{"compound": "Li2BiSbTe4", "space_group": "P2/m", "method": "HISS+SOC", "calculated maximum gap around the Fermi energy [eV]": 0.661, "calculated HOMO-LUMO energy gap ΔE_HL [eV]": 0.661}
{"compound": "TaNbMoP3 (010)", "space_group": "Cm, No. 8", "system": "t_film = 6.5 Å", "method": "r2SCAN+SOC", "electronic DOS in a window of about ±0.2 eV centered on the Fermi energy [states/eV per atom]": 0.695}
{"compound": "TaBSe", "space_group": "R-3m", "system": "neutral Ta vacancy, 24-atom cell, from the pure elements", "method": "optB88-vdW", "remark": "doubtful: it includes the strain energy of another functional's geometry", "formation enthalpy [eV]": 4.25}
{"compound": "UFe2CSi (100)", "space_group": "Cmcm, No. 63", "system": "t_film = 3.7 Å", "method": "DFT (PBEsol)", "magnetic moment per atom [μ_B/atom]": 0.00}
{"compound": "ordered SrAg2Sn0.5Ge1.5", "space_group": "C222, No. 21", "method": "DFT (PBEsol)", "electronic DOS in a window of about ±0.4 eV centered on the Fermi energy [states/eV per atom]": 0.405}
{"compound": "AgZnBi", "space_group": "C2/m, No. 12", "system": "neutral Bi-on-Ag antisite, periodic cell with 24 atoms", "method": "HSE06 hybrid DFT", "electronic DOS in a window of about ±0.4 eV centered on the Fermi energy [states/eV per atom]": 0.270}
{"compound": "Zr3Pt2PdZn3", "space_group": "P31m, No. 157", "system": "neutral N at an interstitial site, periodic cell with 27 atoms", "method": "HISS", "electronic DOS in a window of about ±0.4 eV centered on the Fermi energy [states/eV per atom]": 0.447}
{"compound": "Pd3Cu5", "space_group": "Cmmm, No. 65", "system": "neutral Pd vacancy (next to 10 Cu and 2 Pd), periodic cell with 32 atoms", "method": "DFT (PBEsol)", "electronic DOS in a window of about ±0.4 eV centered on the Fermi energy [states/eV per atom]": 0.516}